DFT results

crystal, space group, system, theory, remark, substitution energy [eV]
α-Sn, Fd-3m, "Re substituting for Sn, 1 in 32", SCAN, doubtful: it includes the strain energy of another functional's geometry, 3.6
rhombohedral LiNbO₃, R3c, "Sn-on-Li substitution, sublattice concentration 1/8", PET-OMat-S (machine-learned potential), -, 3.6
Ga₃Al₅As₄Sb₄, R3m, "Bi-on-Sb substitution (site 4 of 4), sublattice concentration 1/12", DFT (r2SCAN), -, 0.7
TiSn3S7Te, P3m1, "Cl substituting for S (site 2 of 7), 1 in 21", DFT (PBEsol), doubtful: it includes the strain energy of another functional's geometry, -0.4
Ba₄SeTe₃, Cmmm, "P-on-Se substitution, sublattice concentration 1/4", hybrid DFT (HSE06), doubtful: it includes the strain energy of another functional's geometry, 3.4
LaPd, Pnma, "Au-on-Pd substitution, sublattice concentration 1/16", r2SCAN+SOC, doubtful: it includes the strain energy of another functional's geometry, -0.2
RbAgO₂, C2/c, "N-on-O substitution, sublattice concentration 1/16", DFT (PBEsol), -, 3.7
Ga₆As₅Sb, Pm, "In-on-Ga substitution (site 2 of 6), sublattice concentration 1/24", SevenNet-l3i5 (machine-learned potential), -, 0.2
Nb₂PtSi₂, C2/m, "Co-on-Pt substitution, sublattice concentration 1/6", GAM, doubtful: it includes the strain energy of another functional's geometry, -0.2
Ag₂CdZn₃Ga₂S₈, P1, "Cl-on-S substitution (site 2 of 8), sublattice concentration 1/16", hybrid DFT (HSE06), -, 1.3
infinite-layer SrCuO₂, P4/mmm, "Re-on-Sr substitution, sublattice concentration 1/8", DFT (LDA), doubtful: it includes the strain energy of another functional's geometry, 4.6
TiP₂O₆F₂, P3̄, "Si-on-P substitution, sublattice concentration 1/6", r2SCAN+rVV10, -, 1.1
ZnIn₂SnAs₄, I4̄2m, "Ge-on-As substitution, sublattice concentration 1/16", hybrid DFT (HSE06), doubtful: the cell isn't fully relaxed, 1.5
Ru₂CoAl₃, Fmmm, "Zn-on-Al substitution (next to 2 Co and 6 Ru), sublattice concentration 1/12", DFT (LDA), doubtful: it includes the strain energy of another functional's geometry, 1.5
BaNiCu₂, R3̄m, "Zn-on-Cu substitution, sublattice concentration 1/16", vdW-DF2, doubtful: it includes the strain energy of another functional's geometry, -0.2
Bi₂Sb₂Se₃Te₃, -, "S-on-Se substitution (3-fold site) in a sheet, sublattice concentration 1/6", optB86b-vdW, doubtful: it includes the strain energy of another functional's geometry, -0.1
rhombohedral BaTiO₃, R3m, "Na-on-Ba substitution, sublattice concentration 1/9", DFT (PBEsol), -, 4.8
V₄Mo₃Co, P4/mmm, "W-on-Mo substitution (8-fold site), sublattice concentration 1/12", PET-OMat-S (machine-learned potential), -, 0.1
RhPt₅, P4/mmm, "Pd-on-Pt substitution (site 3 of 3), sublattice concentration 1/45", DFT (PBEsol), -, 0.0
Sr₂Ag₄BiSb₃, C222, "As-on-Sb substitution (4-fold site), sublattice concentration 1/9", DFT (PBEsol), -, 0.1
MgSc4Zr, P4/mmm, "Lu substituting for Sc (next to 8 Sc and 4 Zr), 1 in 16", PET-OMat-S (machine-learned potential), -, 0.1
YHBrI, P6̄m2, "Hf-on-Y substitution (site 2 of 2), sublattice concentration 1/8", DFT (LDA), doubtful: it includes the strain energy of another functional's geometry, 2.9
HfTiNiSi₂, I4̄m2, "Sc-on-Hf substitution, sublattice concentration 1/5", rev-vdW-DF2, doubtful: it includes the strain energy of another functional's geometry, -0.5
V₅Mo, P3̄m1, "Hf-on-vanadium substitution (site 1 of 3), sublattice concentration 1/30", DFT (PBEsol), -, 0.9
LaPdCd, P31m, "Au-on-Pd substitution (next to 3 Cd and 6 La), sublattice concentration 1/9", MS-PBEl, doubtful: it includes the strain energy of another functional's geometry, -0.1
Pd₃Au₂In₃, P6₃/mcm, "Pt-on-Au substitution, sublattice concentration 1/8", DFT (PBEsol), -, 0.0
NpP, Fm3̄m, "Nb-on-Np substitution, sublattice concentration 1/16", MACE-MPA-0 (machine-learned potential), -, 0.2
Hf₅Ti₂C₇, P1̄, "B-on-C substitution (site 2 of 4), sublattice concentration 1/14", MACE-MPA-0 (machine-learned potential), -, 1.6
Sc₃Pt₂Au, P4/mmm, "Pd-on-Pt substitution, sublattice concentration 1/8", DFT (PBEsol), -, 0.6
Sn3GeSi12, Cm, "Ga substituting for Sn (next to 3 Si and 1 Sn), 1 in 9", hybrid DFT (HSE06), doubtful: it includes the strain energy of another functional's geometry, -0.5
Sr₆TaO₈, Fm3̄m, "Na-on-Sr substitution, sublattice concentration 1/12", DFT (PBEsol), -, 0.2
Ru₂CoCu₂Al₅, P4mm, "Ni-on-Co substitution, sublattice concentration 1/4", MS-PBEl, doubtful: it includes the strain energy of another functional's geometry, -0.2